Compound	Space group	Functional	Shear modulus (Hill average) [GPa]	Young's modulus (Hill average) [GPa]	Elastic constant C11 [GPa]	Elastic constant C12 [GPa]	Elastic constant C13 [GPa]	Elastic constant C33 [GPa]
Al₃MgBa	#119	SevenNet-0 (machine-learned potential)	11.76	31.79	51.66	18.98	32.82	53.54
Co5Al	P-62m	PET-OMat-S (machine-learned potential)	72.75	191.4	277.1	152.1	92.32	326.1
Sc₄Sb₂PTe	#123	PET-OMAD-S (machine-learned potential)	45.04	113.3	191.6	19.78	21.31	192.5
IrTa₄	#87	PET-OMat-S (machine-learned potential)	76.03	204.9	321.8	161.5	188.3	293.1